formula  space group  method  theoretical VBM–CBM gap [eV]
Cs3RhF6  C2/m  HSE06  4.71